BaSnN2 [I-42d] by PBEsol => static dielectric constant 19.0
SrO₂ (strontium oxide) [Cmcm, No. 63], -3% strain along [100], no Poisson relaxation by PBEsol => static dielectric constant 6.7
KBiSe₂ (potassium bismuth selenide) [R3m, No. 160], 1.5 GPa by r²SCAN => static dielectric constant 32.3
Sr₂ZnO₂ClBr [I4mm, No. 107] by r2SCAN+D3(BJ) => static dielectric constant 10.5
MgB2GeO6 [R-3], +3% biaxial strain in the (11-20) plane by PBEsol => static dielectric constant 9.7
Al2O3 [R-3] by r²SCAN => static dielectric constant 9.1; vs measured: Al2O3 (alumina): static permittivity = 9.4 (polycrystal)
InGaO₃ II, under +0.75% shear between [0001] and [11-20] by r2SCAN+D4 => static dielectric constant 11.6
NaSr₂AcTe₂Se₂ [P2/m, No. 10], +3% [010] uniaxial strain by PBEsol (remark: doubtful) => static dielectric constant 15.4
Rb2ZnO2 [Ibam], on the lattice of K2ZnO2 by PBEsol => static dielectric constant 11.4
KBe₂BO₃F₂ [R32, No. 155], -1.5% isotropic strain within the (10-10) plane by r²SCAN => static dielectric constant 5.0
Cs5H3F2 [C2/m], -1.2% biaxial strain in the (001) plane by r²SCAN => static dielectric constant 8.5
Li₂BeSnTe₄ (lithium beryllium tin telluride) [I-4, No. 82] by r²SCAN => static dielectric constant 9.1
CdCN₂ [R-3m, No. 166], +1.5% strain along [11-20], no Poisson relaxation by PBEsol => static dielectric constant 12.7
ordered Rb₀.₅Cs₀.₅ScS₂ [P-6m2, No. 187] by r²SCAN => static dielectric constant 13.4
ordered GaP₀.₆As₀.₄ [C2, No. 5] by r²SCAN => static dielectric constant 12.2
ferroelectric LiNbO₃ [R3c, No. 161], -1% isotropic strain within the (0001) plane by r²SCAN => static dielectric constant 32.9; vs measured: unstrained LiNbO3 (R3c): static permittivity = 28 (single crystal, along polar axis)
Zn₆S₂TeSe₃ [P1, No. 1] by r²SCAN => static dielectric constant 9.5
Lu₂CN₂O₂ [P6₃/mmc, No. 194], lattice parameters set to Y₂CN₂O₂ values by PBEsol => static dielectric constant 13.5
ordered Mg₀.₂₅Cd₀.₂₅Zn₀.₅S [Amm2, No. 38] by r²SCAN => static dielectric constant 8.1
CaBiO₃ (calcium bismuth oxide) [R3, No. 146] by r2SCAN+D3(BJ)-ATM => static dielectric constant 17.8
CaTiO₃ (calcium titanium oxide) [R-3, No. 148] by r2SCAN+D3(BJ)-ATM => static dielectric constant 17.7; vs measured: CaTiO3 (perovskite, Pnma): static permittivity = 160 (ceramic, 298 K)
AgInSnO₄ (silver indium tin oxide) [I-4, No. 82] by r2SCAN+D3(BJ) (remark: doubtful: it relaxed to a cell whose proportions differ from the given one's by over 8%) => static dielectric constant 9.7
ordered Mg₀.₂₅Cd₀.₅Zn₀.₂₅S [P-42m, No. 111] by LDA => static dielectric constant 8.6
Ge₂N₂O [Cmc2₁, No. 36], +2% strain along [010], no Poisson relaxation by r²SCAN => static dielectric constant 7.1